First-principles data

rev-vdW-DF2 run on reaction Ru(cyclo[CCHCHCHCH])(Cp)* → Ru(Cp)* + cyclo[CCHCHCHCH]* on Ru(0001) finished: length of the breaking Ru-C bond in the transition state = 2.85 angstrom, rigid-slab imaginary frequency at the first-order saddle point, given as a positive number = 63 cm-1, q_ads(TS), net Bader charge = -0.36 e, ZPE correction to E_a,fwd = -0.04 eV